Calculated properties

Formula & Space group & System & Method & Remark & Result \\
\hline
hexagonal MoSi2(10-11) surface reaction SiH4(ad) + I(ad) → SiH3(ad) + HI(ad) (Si termination) & - & - & rev-vdW-DF2 & not checked against measurements; the surface itself rearranges & reaction energy (each species adsorbed separately) 0.68 eV \\
outward migration of oxygen at the Ru(10-15) stepped surface & - & the most weakly bound atom of an adsorbed layer of 4.9 O atoms/nm² (5 per cell), with the others left on the surface, from its most stable site up to 2.15 Å deep to that on the surface & RPBE on rescaled rev-vdW-DF2 geometries & not checked against measurements & overall barrier (without zero-point energy) 0.04 eV \\
a-HfSiO4 & - & reaction Si-O + NH3 → Si-NH2 + H-O of one molecule with one Si-O bond, at one 1.59 Å bond picked for a low transition state, with the attacked Si bonded to 4 O, and the leaving O to 1 Si and 1 Hf at an angle of 117° to the bond & rev-vdW-DF2 on r2SCAN+rVV10 geometries & barely checked against measurements; a learned potential made the glass; other bonds change too; probably about 0.2 eV too low, to judge by coupled cluster on molecules; the search is unsure in glasses with a metal; includes the molecule's move from another atom, where it may react more easily; the attacked bond doesn't fully break & activation barrier (from the molecule's lowest state beside the bond) 1.62 eV \\
thermal ALD of Ni on an Ni(111) substrate with sequential NiCp(NO) and O3 exposures, NiCp(NO) first & - & doses: 10 Pa for 2 s then 100 Pa for 10 s, with 5 s purges & a mean-field microkinetic model on r2SCAN+rVV10//rev-vdW-DF2 (worse than guessing on published processes) & this model missed its lab check; the growth of metal is probably false, as such processes give oxides; the model has no sink for the precursor's carbon, so any that stays limits growth; saturation is unsure, as dense layers rebuild the surface; self-limited growth & net Ni growth per cycle (400 °C) 4.4 atoms/nm² \\
zirconium diboride (ZrB2) & P6/mmm & titanium at an interstitial site (Ti_i) & optB86b-vdW on r2SCAN geometries & not checked against measurements; may not be converged with the cell's size & solution energy (against bulk Ti) 10.81 eV \\
reaction NiCp(NO)* → Ni(Cp)* + NO* on Ni/Si-terminated NiSi(111) precovered with 2.6 Si per nm² & - & 1.16 nm² cell & harmonic transition-state theory on r2SCAN+rVV10//rev-vdW-DF2 & the same calculation in rev-vdW-DF2 missed its lab check on clean surfaces' barriers; may be too fast, as any rise to the separated fragments isn't counted & log10 of the reaction probability per collision from the gas (300 °C) 0.0 \\
rhombohedral Bi2Te3 & R-3m & La on Bi's site & DD-RSH-CAM & - & distance from the La atom to its nearest neighbour, Te (charge 0) 3.20 Å; displacement of the La atom from the lattice site (charge 0) 0.08 Å \\
titanium monosilicide (TiSi) & Pnma & osmium-for-titanium substitution (Os_Ti), rich limits set by the pure elements or spontaneous vacancies, ignoring other compounds & PBEsol on r2SCAN geometries & not checked against measurements & solution energy (Ti-rich, Os from bulk Os) 2.12 eV; solution energy (Si-rich, Os from bulk Os) 0.41 eV \\